First-principles data

DD-PBE0 on HSE06 geometries predicts that a Cl–vacancy defect pair (Cl_{O}–V_{Al}) in alpha-Al2O3 (space group R-3c) (charge +1, spin 1/2, about C1 symmetry, nucleus: Al with 5 O at 1.77 to 2.05 Å and 1 Cl at 2.57 Å, 4.8 Å from the atom with the most spin) (remark: the ground state is unsure) has a quadrupole coupling eQVzz/h of ²⁷Al of 6.45 MHz and a net spin on the atom (in its Voronoi cell) of 0.008 electrons.
LAK on r2SCAN geometries predicts that a Ga atom (with a share of the trapped electrons; neighbours O at 1.82, 1.86 and 1.91 Å; nearest metal In at 2.71 Å; 1.48 Å from the defect) at an O vacancy (charge 0; the missing O was bonded to 1 In, 1 Ga and 2 Zn; nearest metals Ga at 1.5 Å, In at 2.0 Å, Zn at 2.1 Å, Zn at 2.8 Å and Zn at 2.9 Å) in a-InGaZnO (In:Ga:Zn = 5:1:6) (remark: such values missed their lab check; a learned potential made the glass) has a quadrupole coupling C_Q of ⁷¹Ga of 14.1 MHz and a field-gradient asymmetry η of 0.24.
HSE06 gives a Hf atom (bonded to 6 O at 1.99 to 2.36 Å; 2.2 Å into the amorphous HfO2 from the interface) in a stack of HfO2 film on the GaAs(110) substrate (remark: one small model of the interface) an intrinsic-atomic-orbital (IAO) charge of Hf (ground state) of 1.60 e.
LC-ωPBE-D3(BJ)/SMD//B3LYP-D4 predicts that aq. HO2⁻ oxidation of SiH(GeH3)2-GeH3 (Si-Ge bond, cluster model for SiGe) (with 3 extra water molecules treated explicitly, 1 mol L⁻¹ etchant, oxidation via a multistep mechanism) (remark: this method missed its lab check; ωB97M-V's barriers for Ge and SiGe are far above those from measured etch rates) has a Gibbs energy barrier at 25 °C (largest rise from the reactants or any minimum reached first) of 93.6 kJ/mol and a log10 of the Eyring rate per bond in s⁻¹ (25 °C, 1 mol/L of etchant) of -3.6.
rev-vdW-DF2 predicts that AlH2(EtCp) adsorbed on Al/Ir-terminated IrAl(110) (remark: a bond is so stretched that an adsorbate may be little more than its pieces; a pose with a barely broken bond is lower; some starts fell apart, so it may be short-lived) has a shortest bond from adsorbate Al to surface Ir of 2.46 Å, a shortest bond from adsorbate Al to surface Al of 2.88 Å, a shortest bond from adsorbate C to surface Ir of 2.27 Å, a shortest bond from adsorbate H to surface Ir of 1.64 Å, a longest C-C bond length within the adsorbate of 1.52 Å and a Al-C bond length within the adsorbate of 2.47 Å.
HSE06 predicts that O interstitial in low-density amorphous InGaZnO4 (4.75 g/cm³) (at a site where it rests at charge 0 as a peroxide ion, with O bonded to Ga at 1.89 Å, In at 2.15 Å, and O bonded to Zn at 2.05 Å, In at 2.22 Å, Fermi level at the conduction band minimum, against ½O2) (remark: a learned potential made the glass; not checked against measurements, and a related check on crystals missed; a single hole may be bound too weakly; one site in one model; includes a lasting rearrangement of the glass; a lower form of another sort isn't counted) has a formation energy (charge -1) of 0.30 eV.
LAK on r2SCAN geometries gives Bi-doped SiGe (F-43m, 7.3×10²⁰ cm⁻³, 3.12% of Si sites substituted) (atomically ordered alloy, neutral dopants on a regular lattice, r2SCAN cell of the dopant-free crystal, SOC off) (remark: the same calculation in HSE06 missed its lab check) a calculated change in the band gap on doping (between the host-like band edges) of -0.071 eV.
ωB97M-V//ωB97X-D3(BJ) gives gaseous SiCl3(dmae) (name: trichloro(2-dimethylaminoethoxy)silane) (remark: not checked against measurements) a vertical ionization energy of 8.71 eV, an adiabatic ionization energy of 7.77 eV, an adiabatic electron affinity of 0.26 eV and an anion vertical detachment energy of 2.25 eV.